Simulation summary

1. AlI3 on the Al/Ni-terminated (110) surface of NiAl: rev-vdW-DF2 minimum adsorbate–surface Al–Ni distance 2.30 angstrom, shortest Al(adsorbate)–Al(surface) bond length 3.16 angstrom, minimum adsorbate–surface I–Al distance 3.08 angstrom, minimum adsorbate–surface I–Ni distance 2.81 angstrom, d_max(Al-I) within the adsorbate 2.69 angstrom
2. AlCl3 adsorbed on bare Ni(111), coverage 1.20 per nm², intact: rev-vdW-DF2 (remark: at best metastable, as a reacted form is lower in r2SCAN+rVV10) shortest Al-Ni bond length between adsorbate and surface 2.35 angstrom